Computed values

With r²SCAN, we obtain for hexagonal Ca1 Ir3 Si2 (space group P6/mmm) a net magnetic moment μ of 0.00 μ_B/atom. With r²SCAN, we obtain for orthorhombic Ca6 Ga1 Ni1 Sn1 (space group Immm) a net magnetic moment μ of 0.00 μ_B/atom.